Computed values

With HSE03, we obtain for the monoclinic Ir7Rh3 (010) surface (C2/m) (7.6 Å film) a N(E) within ~0.2 eV of E_F of 1.381 states/eV per atom.